Computed values

compound  case  method  remark  log10 of the binding constant at 25 °C
conversion of aqueous [Ba(H2O)9]²⁺ to [Ba(C5H7O2)(H2O)6]⁺ with uptake of one C5H7O2⁻ and loss of 3 H2O  ligand, in any protonation state: acetylacetonate  PBE0-D3(BJ)/SMD//B3LYP-D4 with 12 explicit outer waters  the same calculation in ωB97M-V/SMD missed its lab check; the method's mean absolute error on like measurements is 2.2 log units  3.6